Ge at the Σ5 (001) twist grain boundary in fcc Cu, one solute atom per 0.64 nm²
functional: GGA-PBEsol
remark: the same calculation in r2SCAN missed its lab check
lowest segregation energy, referenced to a substitutional site in bulk Cu (negative values favour segregation): -0.25 eV

clean Al(111), C atom (in C5H7CuO2; bonded to O and 2 C; one of 2 alike) of the adsorbed product of the step Cu(acac)2 → Cu(acac)* + acac*, coverage 0.91 per nm²
functional: r²SCAN ΔSCF on r²SCAN+rVV10 geometries
remark: not checked against measurements; the product may have lower forms; a charge-transfer final state, so the main line may lie higher
E_B(C 1s) + Φ(adsorbate-free surface) − E_B(C 1s of C bonded to 4 H in gas-phase CH4): -0.75 eV
final-state (FS) term of the C 1s CLS (ref. C bound to 4 H in CH4 gas, adsorbate-free surface WF added): -4.76 eV

an extra O atom in amorphous Hf41Si11N48, in one cell, at the highest saddle of the easiest endless path, with nearby atoms Si 1.61, Hf 2.38, Hf 2.43, Hf 2.52 Å away, without zero-point energy
functional: r²SCAN
remark: not checked against measurements; an unconverged hop may be higher; for H in metallic glasses such barriers are mostly above the measured ones; a learned potential made the glass
activation energy for permeation per atom relative to triplet O2 gas: -2.50 eV
activation energy for diffusion: 2.17 eV

amorphous ternary oxide containing indium and zinc in a mole ratio of 1 to 5, Zn atom (bonded to 4 O; to 5 O without the defect; 2.08 Å from the defect) at an O vacancy (charge 0; the missing O was bonded to 4 Zn; nearest metals Zn at 1.7 Å, Zn at 1.8 Å, Zn at 1.9 Å, Zn at 2.1 Å and Zn at 3.2 Å)
functional: r²SCAN
remark: not checked against measurements; a learned potential made the glass; it may ionize in a larger cell; with the core hole its sign may differ
initial-state chemical shift of the Zn 1s binding energy from its mean in the defect-free film: 0.46 eV
ΔE_B(Zn 1s, initial state) with respect to the same site in the defect-free cell: 0.72 eV